Simulation summary

crystal, symmetry, system, expt., functional, remark, result
Pd3LiSr3, Cmcm, applied [010]–[100] shear of +5.4%, -, LDA, -, average DOS within approximately ±0.4 eV of the Fermi level 0.418 states/eV per atom
Ga3Ir3NbTa2, Ama2, -, -, PBEsol, -, average DOS within approximately ±0.4 eV of the Fermi level 0.374 states/eV per atom; total energy with respect to the Amm2 configuration with 0% unlike-atom pairs -0.056 meV per atom
Ca2V2Ni11Pd, I4/mmm, at 2 GPa, -, PBEsol, -, average DOS within approximately ±0.4 eV of the Fermi level 0.885 states/eV per atom
Mo6W5Nb, Immm, -, -, r2SCAN, -, average DOS within approximately ±0.4 eV of the Fermi level 0.455 states/eV per atom
FeO2I, C2/m, -, -, SOGGA, -, average DOS within approximately ±0.4 eV of the Fermi level 0.788 states/eV per atom; highest spin moment of any atom 3.644 μB
Nb8TaZr3, R3m, +1% isotropic strain within the (10-10) plane, -, GAM, -, average DOS within approximately ±0.4 eV of the Fermi level 1.689 states/eV per atom
Al3Ni2Fe, P4/mmm, -, -, LAK, -, average DOS within approximately ±0.4 eV of the Fermi level 0.422 states/eV per atom
In3HgZn2Ba6, Immm, applied [010]–[100] shear of +6.75%, -, HSE06, -, average DOS within approximately ±0.4 eV of the Fermi level 0.678 states/eV per atom; strain energy 10.05 meV per atom; shear stress 1.286 GPa
In5Ag8Ni, Amm2, -, -, PBEsol, -, average DOS within approximately ±0.4 eV of the Fermi level 0.337 states/eV per atom
Cu4Pd, P42/m, +1.2% isotropic strain within the (001) plane, -, r2SCAN, -, average DOS within approximately ±0.4 eV of the Fermi level 0.296 states/eV per atom; strain energy 1.021 meV per atom; mean biaxial stress (tension positive) 1.331 GPa
Ga6Ni5Mn, Immm, -, -, PBEsol, not the ground state, average DOS within approximately ±0.4 eV of the Fermi level 0.553 states/eV per atom; near-EF spin polarization -3.25 %; highest spin moment of any atom 1.780 μB
Ba3V2O3S4, P63, -, -, r2SCAN, -, average DOS within approximately ±0.4 eV of the Fermi level 0.172 states/eV per atom; near-EF spin polarization 99.39 %; highest spin moment of any atom 1.863 μB
Y5LaAs6, C2/m, -, -, r2SCAN, -, average DOS within approximately ±0.4 eV of the Fermi level 0.085 states/eV per atom
InB7P6As2, P3m1, +1.6% isotropic strain within the (0001) plane, -, SCAN, -, average DOS within approximately ±0.4 eV of the Fermi level 0.110 states/eV per atom
Al6AgCu2Co6, Fmmm, -, -, PBEsol, -, average DOS within approximately ±0.4 eV of the Fermi level 0.733 states/eV per atom; near-EF spin polarization -49.38 %; highest spin moment of any atom 1.197 μB
Hg3La3Sb4, I-43d, -, -, PBEsol, -, average DOS within approximately ±0.4 eV of the Fermi level 0.550 states/eV per atom
FeGe2, P4/mmm, opposite spins on successive (100) layers, "FeGe2 (I4/mcm): ordered moment 1 μB (for Fe, 4.2 K, approximate)", WC, -, average DOS within approximately ±0.4 eV of the Fermi level 0.582 states/eV per atom; highest spin moment of any atom 0.000 μB
Sn4Si7C, Pm, -1% isotropic strain within the (010) plane, -, PBEsol, -, average DOS within approximately ±0.4 eV of the Fermi level 0.159 states/eV per atom; strain energy 2.027 meV per atom; mean biaxial stress (tension positive) -1.442 GPa
BiAu4In2Sb, Amm2, +0.8% [010] uniaxial strain, -, r2SCAN, -, average DOS within approximately ±0.4 eV of the Fermi level 0.374 states/eV per atom; uniaxial tensile stress (negative in compression) 0.146 GPa
BiS, P-3m1, -, -, LDA, doubtful, average DOS within approximately ±0.4 eV of the Fermi level 0.152 states/eV per atom
Co4Au, I4/m, no spin, -, r2SCAN, -, average DOS within approximately ±0.4 eV of the Fermi level 2.168 states/eV per atom; E − E(FM start) 602.2 meV per Co atom
In12Cr, Im-3, -, -, r2SCAN, not the ground state, average DOS within approximately ±0.4 eV of the Fermi level 0.444 states/eV per atom; near-EF spin polarization -4.00 %; G_VRH 9.94 GPa; aggregate Young's modulus Y (VRH) 27.72 GPa; C11 57.76 GPa; C12 36.67 GPa
Bi2Sc6SbTe3, C2/m, -3% isotropic strain within the (001) plane, -, r2SCAN+SOC, -, average DOS within approximately ±0.4 eV of the Fermi level 0.541 states/eV per atom; strain energy 14.80 meV per atom; mean biaxial stress (tension positive) -3.073 GPa
AuCu5Co4Hf6, Amm2, external pressure of 12 GPa, -, r2SCAN+SOC, -, average DOS within approximately ±0.4 eV of the Fermi level 0.656 states/eV per atom